crystal  case  theory  remark  ¹⁷O C_Q [MHz]
amorphous InGaZnO4 (cooled at 270 K/ps)  O atom (bonded to 2 In and 1 Zn; 3.36 Å from the defect) at an O vacancy (charge 0; the missing O was bonded to 1 In, 1 Ga and 2 Zn; nearest metals Zn at 1.8 Å, Ga at 1.9 Å, In at 2.0 Å, Zn at 2.5 Å and Zn at 3.7 Å)  HSE06 on r2SCAN geometries  such values missed their lab check; a learned potential made the glass  5.86